Within AM05, hexagonal BaMg7O8 (P-6m2) (remark: doubtful: the cell and its end members may not have kept one structure) is found to have an excess enthalpy over a mechanical mixture of P63/mmc BaO and P63/mmc MgO of 217.5 meV/atom. hexagonal Ba3MgO4 (P6_3/mmc) was studied in AM05 (remark: doubtful: the cell and its end members may not have kept one structure), where its excess enthalpy over a mechanical mixture of P63/mmc BaO and P63/mmc MgO equals 300.2 meV/atom.